Computed values

TiZn3/GaN(10-10) | r2SCAN with HSE06 band edges (remark: this method failed its lab check) | Schottky barrier Φn: 0.63 eV | Schottky barrier Φp: 2.53 eV
GaN with an a-Tb0.7P0.3O1.1N0.47 overlayer | r2SCAN with hybrid band edges (remark: a learned potential made the glass; this method failed a lab check: barrier for electrons; 4f levels left out) | electron tunneling barrier: 2.038 eV